Computed values

When Ru segregated at the Σ3 (112)[1-10] symmetric tilt grain boundary in fcc Rh (A = 0.71 nm² per solute) is calculated with r²SCAN (remark: this method missed its lab check), the segregation energy at the most stable site, relative to a substitutional site in bulk Rh (negative = favorable segregation) is -0.02 eV.